DFT results

Task: estimate the r2SCAN+rVV10 result for C6H16Cl2N2O3 in P21.
Answer: n-type DOS effective mass 10 m0, conduction band effective density of states Nc at room temperature 8e+20 per cm³, energy offset of the second conduction band from the first 0.00 eV, hole effective mass mh* 11 m0, hole density-of-states effective mass 8.0 m0 and Nv at room temperature 5.6e+20 per cm³

Q: What does r2SCAN meta-GGA give for LiNaGe₄O₉ in Pca2₁?
A: The n-type DOS effective mass is 0.41 m0, the conduction band effective density of states Nc at room temperature is 6.5e+18 per cm³, the energy offset of the second conduction band from the first is 0.60 eV, the hole effective mass mh* is 2.9 m0, the hole density-of-states effective mass is 3.1 m0 and the Nv at room temperature is 1.4e+20 per cm³.

Task: estimate the r2SCAN meta-GGA result for ordered Na₂AgSb₀.₅P₀.₅ in Amm2.
Answer: n-type DOS effective mass 0.50 m0, conduction band effective density of states Nc at room temperature 9e+18 per cm³, energy offset of the second conduction band from the first 0.06 eV, hole effective mass mh* 0.66 m0, hole density-of-states effective mass 0.72 m0 and Nv at room temperature 1.5e+19 per cm³

Task: estimate the r2SCAN meta-GGA result for Ga₂Ca₃P₄ in Pnnm.
Answer: n-type DOS effective mass 0.76 m0, conduction band effective density of states Nc at room temperature 1.7e+19 per cm³, energy offset of the second conduction band from the first 0.00 eV, hole effective mass mh* 0.49 m0, hole density-of-states effective mass 0.73 m0 and Nv at room temperature 1.6e+19 per cm³

Q: What does r2SCAN meta-GGA give for PuTh₃Ca₄N₈ in R3̄m?
A: The n-type DOS effective mass is 8.9 m0, the conduction band effective density of states Nc at room temperature is 6.7e+20 per cm³, the CB1–CB2 separation within the CBM spin channel is 0.08 eV, the energy of the opposite-spin conduction band minimum above the CBM is 0.25 eV, the hole effective mass mh* is 0.77 m0 and the hole density-of-states effective mass is 0.68 m0.

Q: What does r2SCAN+U give for Cr2Ti5O13 in P-1?
A: The n-type DOS effective mass is 3.6 m0, the conduction band effective density of states Nc at room temperature is 1.7e+20 per cm³, the CB1–CB2 separation within the CBM spin channel is 0.00 eV, the hole effective mass mh* is 27 m0, the hole density-of-states effective mass is 11 m0 and the Nv at room temperature is 8.8e+20 per cm³.

Task: estimate the r2SCAN+rVV10 result for GdOI in P4/nmm.
Answer: n-type DOS effective mass 4.7 m0, conduction band effective density of states Nc at room temperature 2.5e+20 per cm³, CB1–CB2 separation within the CBM spin channel 0.08 eV, hole effective mass mh* 0.76 m0, hole density-of-states effective mass 4.0 m0 and Nv at room temperature 2e+20 per cm³

Task: estimate the r2SCAN+rVV10 result for Ba₂Se₃ in Cmc2₁.
Answer: n-type DOS effective mass 3.5 m0, conduction band effective density of states Nc at room temperature 1.6e+20 per cm³, energy offset of the second conduction band from the first 0.08 eV, hole effective mass mh* 0.49 m0, hole density-of-states effective mass 2.5 m0 and Nv at room temperature 9.7e+19 per cm³

Task: estimate the r2SCAN+rVV10 result for HgCuTl₂Cl₆ in C2/m.
Answer: n-type DOS effective mass 6.9 m0, conduction band effective density of states Nc at room temperature 4.6e+20 per cm³, CB1–CB2 separation within the CBM spin channel 1.84 eV, hole effective mass mh* 8.1 m0, hole density-of-states effective mass 10 m0 and Nv at room temperature 8.3e+20 per cm³

Q: What does r2SCAN meta-GGA give for PdBi₂Li₈O₁₀ in C2/m?
A: The n-type DOS effective mass is 0.97 m0, the conduction band effective density of states Nc at room temperature is 2.4e+19 per cm³, the energy offset of the second conduction band from the first is 0.29 eV, the hole effective mass mh* is 16 m0, the hole density-of-states effective mass is 15 m0 and the Nv at room temperature is 1.5e+21 per cm³.

Task: estimate the r2SCAN meta-GGA result for ordered Na₀.₅Li₀.₅TaSe₂ in P3̄m1.
Answer: n-type DOS effective mass 1.8 m0, conduction band effective density of states Nc at room temperature 6.3e+19 per cm³, energy offset of the second conduction band from the first 0.65 eV, hole effective mass mh* 0.69 m0, hole density-of-states effective mass 0.68 m0 and Nv at room temperature 1.4e+19 per cm³

Task: estimate the r2SCAN+U+rVV10 result for CrTlCs₂I₆ in Fm3̄m.
Answer: n-type DOS effective mass 11 m0, conduction band effective density of states Nc at room temperature 9.6e+20 per cm³, CB1–CB2 separation within the CBM spin channel 0.00 eV, hole effective mass mh* 1.3 m0, hole density-of-states effective mass 4.6 m0 and Nv at room temperature 2.5e+20 per cm³